DFT results

intermetallic Ni$_2$AgCu in Fm$\bar{3}$m / DFT (PBE) (remark: doubtful) / DOS within ~0.2 eV of E$_F$ 1.299 states/eV per atom / spin polarization near the Fermi level -56.99 %
La$_2$NiS$_4$ (lanthanum nickel sulfide) in I4/mmm, under uniaxial strain of -3% in the [001] direction / r2SCAN meta-GGA / DOS within ~0.2 eV of E$_F$ 0.547 states/eV per atom / spin polarization near the Fermi level -53.00 % / largest atomic spin magnetic moment 0.936 Bohr magnetons
Sc$_2$Ru$_3$Ni$_3$C$_2$ (scandium ruthenium nickel carbide) in P$\bar{4}$m2 / DFT-LDA / DOS within ~0.2 eV of E$_F$ 0.650 states/eV per atom
bismuth nickelate (BiNiO$_3$) in P4mm / DFT (PBE) / DOS within ~0.2 eV of E$_F$ 0.337 states/eV per atom
CdAlS2F in P4/mmm / revPBE / DOS within ~0.2 eV of E$_F$ 0.154 states/eV per atom
intermetallic WMo$_2$ in Fmmm, -1.5% biaxial strain parallel to (001) / PW91 / DOS within ~0.2 eV of E$_F$ 0.552 states/eV per atom / mean carrier speed at the Fermi energy 7.723 10⁵ m/s
BiPbO$_2$ (bismuth lead oxide) in P6$_3$/mmc / DFT (PBE) / DOS within ~0.2 eV of E$_F$ 0.498 states/eV per atom
intermetallic AgCu$_2$In in P3m1 / DFT (PBEsol) (remark: doubtful) / DOS within ~0.2 eV of E$_F$ 0.279 states/eV per atom
NbMoSe$_4$ (niobium molybdenum selenide) in P$\bar{6}$m2 / DFT-LDA / DOS within ~0.2 eV of E$_F$ 0.473 states/eV per atom
Hf3Nb2N5 in R-3m, at 12 GPa / SCAN / DOS within ~0.2 eV of E$_F$ 0.320 states/eV per atom
Fe$_2$ZrSi$_2$ (iron zirconium silicide) in I4/mmm / DFT (PBEsol) / DOS within ~0.2 eV of E$_F$ 0.753 states/eV per atom / orientationally averaged unscreened plasma frequency 4.128 eV / intraband plasma energy for polarisation parallel to the basal plane 3.696 eV / unscreened plasma frequency along c 4.877 eV / ρ × λ (directional average) 11.25 10⁻¹⁶ Ω m² / basal-plane resistivity scaling figure of merit (ρ$_{0λ}$) 12.52 10⁻¹⁶ Ω m²
Ti2CoCu in P4/mmm, -1% uniaxial strain along [100] / DFT (PBE) / DOS within ~0.2 eV of E$_F$ 1.149 states/eV per atom / mean carrier speed at the Fermi energy 2.793 10⁵ m/s
NbZrCN in P4/mmm, +3.6% biaxial strain parallel to (001) / DFT (PBEsol) / DOS within ~0.2 eV of E$_F$ 0.378 states/eV per atom / mean carrier speed at the Fermi energy 7.611 10⁵ m/s / strain energy E$_s$ 61.03 meV/atom / mean biaxial stress (tension positive) 21.67 GPa
Ni$_3$Zn$_3$GaSb (nickel zinc gallium antimonide) in Amm2 / LAK / DOS within ~0.2 eV of E$_F$ 0.387 states/eV per atom
OsK$_2$Cl$_4$Br$_2$ in Imm2, P = 2 GPa / DFT (PBEsol) / DOS within ~0.2 eV of E$_F$ 0.487 states/eV per atom / spin polarization near the Fermi level -91.09 % / largest atomic spin magnetic moment 1.384 Bohr magnetons
intermetallic LaAg in Pm$\bar{3}$m / r2SCAN meta-GGA / DOS within ~0.2 eV of E$_F$ 0.836 states/eV per atom / mean carrier speed at the Fermi energy 5.345 10⁵ m/s